Simulation summary

1. PtN2 (Pa-3), Mn substituting for Pt, 6.25% Mn: DFT-PBEsol total spin magnetic moment of the cell 3 Bohr magnetons, largest single-site spin moment (m_max) 2.770 Bohr magnetons
2. BaZn2Bi2 (P-3m1, No. 164), (10-11) surface plane, 3.6 Å film: DFT-PBEsol surface energy γ 0.36 J/m^2
3. LaPtGe3 (P2/m, No. 10), (100) surface plane, 4.2 Å film: HISS (remark: doubtful: it includes the strain energy of another functional's geometry) surface energy γ 1.09 J/m^2
4. B8 AlP, (11-20) surface plane, 7.2 Å film: DFT-PBEsol E_vac − EF 5.66 eV
5. Cd4ZnSTe4 (Imm2, No. 44), (100) surface plane, 4.4 Å film: DFT-HSE06 calculated smallest direct gap 2.425 eV
6. Co6Hf2ZrSi6 (Fmmm, No. 69), Ga_Si (site 2 of 2), 1 in 18: DFT-PBEsol mean density of states in a window of roughly ±0.4 eV centred on EF 0.565 states/eV per atom
7. AgCu3In (P-1, No. 2): DFT-PBEsol formation energy 0.04 eV atom⁻¹
8. La2Zn4InGa3 (P-4m2), neutral Zn vacancy (site 1 of 3), 30-atom cell: DFT-r2SCAN mean density of states in a window of roughly ±0.4 eV centred on EF 0.333 states/eV per atom
9. Ir3Ni (P4/mmm, No. 123), neutral V_Ir (next to 12 Ir), 32-atom cell: r²SCAN+SOC mean density of states in a window of roughly ±0.4 eV centred on EF 1.134 states/eV per atom
10. NbW2 (P-3m1, No. 164), (10-10) surface plane, 15.6 Å film: DFT-PBEsol E_vac − EF 4.27 eV
11. ScHf5N6 (C2/m), neutral N vacancy (site 2 of 2), 36-atom cell, from the pure elements: DFT-r2SCAN (remark: doubtful) formation enthalpy 3.69 eV
12. RaCd2P2 (I4/mmm, No. 139): DFT-PBEsol G_Hill 25.64 GPa, VRH Young's modulus 66.08 GPa, c11 116.9 GPa, c12 22.32 GPa, c13 28.25 GPa, c33 82.13 GPa